Simulation summary

DFT (PBEsol) predicts that La,Cl-codoped t-ZrO₂ (P42/nmc) with 3.12% La on the cation sublattice and 1.56% Cl on the anion sublattice (fully relaxed, single Zr₃₁LaO₆₃Cl SQS) (remark: the same calculation in r2SCAN+rVV10 missed its lab check) has a ΔE relative to the polar Pca2_1 phase of 36.7 meV per formula unit.
HSE06 on r2SCAN+rVV10 geometries predicts that ZrO₂ (monoclinic, P21/c) with an S anion-site fraction of 1.56% (Zr₃₂O₆₃S periodic cell, no epitaxial constraint, relaxed lattice) (remark: not checked against measurements) has a ΔE relative to the polar Pca2_1 phase of -60.8 meV per formula unit.
DFT (r2SCAN) gives t-HfO₂ (space group P42/nmc) co-doped with 6.25% Al and 6.25% Gd on cation sites plus 3.12% compensating V_O per O site (fully relaxed, single Hf₂₈Al₂Gd₂O₆₂ SQS) (remark: the same calculation in r2SCAN+rVV10 missed its lab check; the polar phase is strongly distorted; the tetragonal cell is distorted, and is tetragonal only on average) a ΔE relative to the polar Pca2_1 phase of -42.5 meV per formula unit.
DFT (LDA) predicts that antipolar orthorhombic (Pbca) Hf0.5Zr0.5O2 with Si on 3.12% of the cation sites and uncompensated vacancies on 3.12% of the O sites (stress-free, one quasi-random Zr16Hf15SiO62 cell) (remark: not checked against measurements; an electronic state is unsure) has a ΔE relative to the polar Pca2_1 phase of -3.4 meV per formula unit.
r2SCAN+rVV10 gives strontium and molybdenum co-doped ZrO₂, antipolar orthorhombic phase (Pbca), at 3.12% and 3.12% of cation sites, respectively (fully relaxed, single Zr₃₀SrMoO₆₄ SQS) (remark: not checked against measurements) a ΔE relative to the polar Pca2_1 phase of -15.3 meV per formula unit.
r2SCAN+rVV10 gives non-polar orthorhombic HfO₂ (space group Pbcn) co-doped with 3.12 cat.% Mg and 3.12 cat.% Mo (fully relaxed, single Hf₃₀MgMoO₆₄ SQS) (remark: not checked against measurements) a ΔE relative to the polar Pca2_1 phase of 49.2 meV per formula unit.
DFT (PBEsol) predicts that Tm-doped tetragonal (P42/nmc) Hf₀.₅Zr₀.₅O₂ with Tm on 18.8% of cation sites and compensating vacancies on 4.69% of O sites (fully relaxed, single Hf₁₃Zr₁₃Tm₆O₆₁ SQS) (remark: the same calculation in r2SCAN+rVV10 missed its lab check; the polar phase is strongly distorted; nearer to cubic than to tetragonal) has a ΔE relative to the polar Pca2_1 phase of -46.4 meV per formula unit.
r2SCAN+rVV10 predicts that barium and niobium co-doped HfO₂, antipolar orthorhombic phase (Pbca), at 3.12% and 6.25% of cation sites, respectively (fully relaxed, single Hf₂₉Nb₂BaO₆₄ SQS) (remark: not checked against measurements) has a ΔE relative to the polar Pca2_1 phase of -20.7 meV per formula unit.
DFT (PBEsol) gives antipolar orthorhombic (Pbca) HfO2 with Tm on 6.25% of the cation sites and compensating vacancies on 1.56% of the O sites (stress-free, one quasi-random Hf30Tm2O63 cell) (remark: not checked against measurements) a ΔE relative to the polar Pca2_1 phase of -10.7 meV per formula unit.
DFT (PBEsol) gives monoclinic (P21/c) HfO2 with Sc on 6.25% of the cation sites and H on 3.12% of the anion sites (stress-free, one quasi-random Hf30Sc2O62H2 cell) (remark: not checked against measurements) a ΔE relative to the polar Pca2_1 phase of -64.8 meV per formula unit.
DFT (PBEsol) predicts that aluminum and phosphorus co-doped Hf₀.₅Zr₀.₅O₂, antipolar orthorhombic phase (Pbca), at 6.25% and 6.25% of cation sites, respectively (fully relaxed, single Hf₁₄Zr₁₄Al₂P₂O₆₄ SQS) (remark: not checked against measurements) has a ΔE relative to the polar Pca2_1 phase of 30.7 meV per formula unit.
DFT (r2SCAN) predicts that magnesium and tungsten co-doped Hf₀.₅Zr₀.₅O₂, antipolar orthorhombic phase (Pbca), at 3.12% and 3.12% of cation sites, respectively (fully relaxed, single Hf₁₅Zr₁₅MgWO₆₄ SQS) (remark: not checked against measurements) has a ΔE relative to the polar Pca2_1 phase of -11.7 meV per formula unit.
r2SCAN+rVV10 predicts that tetragonal (P42/nmc) ZrO₂ co-doped with 9.38 at.% Y and 9.38 at.% V (cation basis) (fully relaxed, single Zr₂₆Y₃V₃O₆₄ SQS) (remark: this method missed its lab check; the polar phase is strongly distorted) has a ΔE relative to the polar Pca2_1 phase of -45.7 meV per formula unit.
DFT (r2SCAN) gives tetragonal (P42/nmc) HfO2 with Gd on 12.5% of the cation sites, Si on 6.25% of the cation sites and compensating vacancies on 3.12% of the O sites (stress-free, one quasi-random Hf26Gd4Si2O62 cell) (remark: the same calculation in r2SCAN+rVV10 missed its lab check; the polar phase is strongly distorted; the tetragonal cell is distorted, and is tetragonal only on average) a ΔE relative to the polar Pca2_1 phase of -57.1 meV per formula unit.
HSE06 on r2SCAN+rVV10 geometries predicts that La-P co-doped m-Hf₀.₅Zr₀.₅O₂ (P21/c), 3.12 cat% La and 3.12 cat% P (fully relaxed, single Hf₁₅Zr₁₅LaPO₆₄ SQS) (remark: not checked against measurements) has a ΔE relative to the polar Pca2_1 phase of -44.6 meV per formula unit.
DFT (r2SCAN) predicts that ZrO₂ in the antipolar Pbca phase with Mg substituting on 3.12% of cation sites and O-site vacancies on 1.56% (compensating) plus 3.12% (uncompensated) of O sites (fully relaxed, single Zr₃₁MgO₆₁ SQS) (remark: not checked against measurements) has a ΔE relative to the polar Pca2_1 phase of -6.9 meV per formula unit.
DFT (LDA) gives tetragonal (P42/nmc) ZrO₂ co-doped with 3.12 at.% Ga and 3.12 at.% V (cation basis) (fully relaxed, single Zr₃₀GaVO₆₄ SQS) (remark: the same calculation in r2SCAN+rVV10 missed its lab check) a ΔE relative to the polar Pca2_1 phase of -22.0 meV per formula unit.
DFT (LDA) gives lanthanum and phosphorus co-doped HfO₂, antipolar orthorhombic phase (Pbca), at 6.25% and 6.25% of cation sites, respectively (fully relaxed, single Hf₂₈La₂P₂O₆₄ SQS) (remark: not checked against measurements; the polar phase is strongly distorted) a ΔE relative to the polar Pca2_1 phase of 11.9 meV per formula unit.
r2SCAN+rVV10 gives Sc-W co-doped m-HfO₂ (P21/c), 6.25 cat% Sc and 3.12 cat% W (fully relaxed, single Hf₂₉Sc₂WO₆₄ SQS) (remark: not checked against measurements) a ΔE relative to the polar Pca2_1 phase of -43.2 meV per formula unit.
DFT (LDA) predicts that monoclinic (P21/c) HfO2 with Na on 6.25% of the cation sites and compensating vacancies on 4.69% of the O sites (stress-free, one quasi-random Hf30Na2O61 cell) (remark: not checked against measurements) has a ΔE relative to the polar Pca2_1 phase of -36.4 meV per formula unit.
r2SCAN+rVV10 predicts that monoclinic P21/c Hf₀.₇₅Zr₀.₂₅O₂ with 3.12% cation-site Ba doping and 1.56% of O sites vacant for charge compensation (fully relaxed, single Hf₂₃Zr₈BaO₆₃ SQS) (remark: not checked against measurements) has a ΔE relative to the polar Pca2_1 phase of -25.7 meV per formula unit.
DFT (r2SCAN) gives P42/nmc ZrO₂ with Se replacing 3.12% of the anions (Zr₃₂O₆₂Se₂ periodic cell, no epitaxial constraint, relaxed lattice) (remark: the same calculation in r2SCAN+rVV10 missed its lab check; the tetragonal cell is distorted, and is tetragonal only on average) a ΔE relative to the polar Pca2_1 phase of 18.4 meV per formula unit.
DFT (PBEsol) gives Eu-doped tetragonal (P42/nmc) ZrO₂ with Eu on 12.5% of cation sites and compensating vacancies on 3.12% of O sites (fully relaxed, single Zr₂₈Eu₄O₆₂ SQS) (remark: the same calculation in r2SCAN+rVV10 missed its lab check; a more distorted form of the stress-free polar phase is lower) a ΔE relative to the polar Pca2_1 phase of -50.3 meV per formula unit.
DFT (LDA) predicts that tetragonal (P42/nmc) ZrO₂ co-doped with 6.25 at.% Ca and 6.25 at.% Mo (cation basis) (fully relaxed, single Zr₂₈Ca₂Mo₂O₆₄ SQS) (remark: the same calculation in r2SCAN+rVV10 missed its lab check) has a ΔE relative to the polar Pca2_1 phase of -23.2 meV per formula unit.